Computed values

single Pb atom adsorbed on Pt(111)
functional: PBEsol
remark: the same calculation in r2SCAN+rVV10 missed its lab check on metal adatoms
E_ad, free-atom reference (negative for exothermic adsorption): -5.063 eV